Within LDA on rescaled PBEsol geometries, a kink in the [1-10]-oriented step on the (110) surface of Cu in Fm-3m (from the unreconstructed (15 17 -3) vicinal surface, kink spacing 7.6 Å, terrace width 9.5 Å) (remark: the same calculation in r2SCAN+rVV10 missed its lab check; not converged with the slab's thickness or the k-mesh) is found to have an estimated mean kink–kink distance for noninteracting thermal kinks at T = 25 °C of 150 nm and an estimated mean kink–kink distance for noninteracting thermal kinks at T = 200 °C of 11 nm.